DFT results

ZrTe2, sheet / LDA / DOS near EF (about ±0.2 eV) 0.342 states/eV per atom
HfZrSi2 in Pmc21 / PBEsol / DOS near EF (about ±0.2 eV) 0.254 states/eV per atom
AuGaSe2 in P3m1 / r2SCAN / DOS near EF (about ±0.2 eV) 0.234 states/eV per atom
Si4TiVZr2 in Pmmm, at 7.5 GPa / WC / DOS near EF (about ±0.2 eV) 0.515 states/eV per atom
CoCuSi2 in Pmn21, -0.75% biaxial strain in the (100) plane / PBE / DOS near EF (about ±0.2 eV) 0.369 states/eV per atom / elastic strain energy 0.780 meV atom⁻¹
hcp Ru in P63/mmc / PBE / DOS near EF (about ±0.2 eV) 0.811 states/eV per atom / average electron speed at the Fermi level 6.702 10⁵ m/s
FeMnNi5Pd in P4/mmm / PBEsol / DOS near EF (about ±0.2 eV) 0.761 states/eV per atom / spin polarization near EF -35.82 % / maximum spin magnetic moment on a single atom 3.249 μ_B
Ti2CS2 in I4/mmm / PBE (remark: doubtful) / DOS near EF (about ±0.2 eV) 0.237 states/eV per atom
Al3Sn in Pm-3n / r2SCAN (remark: doubtful) / DOS near EF (about ±0.2 eV) 0.556 states/eV per atom
PtSn4-type IrSn4, +0.75% biaxial strain in the (001) plane / PBE / DOS near EF (about ±0.2 eV) 0.383 states/eV per atom
MoS6Te in P4/mmm, at 4 GPa / PBEsol (remark: doubtful) / DOS near EF (about ±0.2 eV) 0.650 states/eV per atom
Sc2SiZn in P4/mmm, at 3 GPa / PBEsol / DOS near EF (about ±0.2 eV) 0.649 states/eV per atom / average electron speed at the Fermi level 2.943 10⁵ m/s